Simulation summary

compound; space group; case; theory; remark; theoretical energy gap [eV]
monoclinic BaSn2O3(1 1 0) surface; C2/c; 5.0 Å thick film; PBEsol; -; 1.85
In2Ga3As2Sb3; Imm2; (100) surface, 8.6 Å film; HSE06; -; 1.00
monoclinic MgHgZn2Se4; Cm; -; OFR2; -; 0.93
tetragonal Mn5Te4; I4/m; -; PBEsol; -; 0.00
monoclinic In8Te2Se3S3; Cm; free-standing 2D crystal, 1 layer thick; r2SCAN+D3(BJ); -; 1.63
orthorhombic Mg2ScSn3(1 0 0) surface; Cmmm; 6.7 Å thick film; LDA; -; 0.00
tetragonal Ni4PdAl3; P4/mmm; -; PBEsol; -; 0.00
Mg2Pd3Zn; P4/mmm; (101) surface, 11.4 Å film; v2-sregTM; -; 0.00
cubic MnFeAs(1 1 0) surface; F-43m; 5.7 Å thick film; PBEsol+SOC; doubtful; 0.00
tetragonal Rh3Cu(1 0 0) surface; I4/mmm; 7.5 Å thick film; HSE03; -; 0.00
tetragonal TaMo(1 0 0) surface; P4/nmm; 8.0 Å thick film; HSE06; -; 0.00
tetragonal ZrPd6Sb; P4/mmm; -; rev-vdW-DF2; -; 0.00
ScZr2Ni2; P4/mbm; (100) surface, 7.3 Å film; r2SCAN+rVV10; -; 0.00
LaCo2; P6/mmm; (11-20) surface, 3.9 Å film; HSE06; -; 0.00
trigonal Y2CF2; P-3m1; -; HSE03+SOC; -; 1.76
orthorhombic Sr2Ag2AsSb; Amm2; -; BEEF-vdW; -; 0.00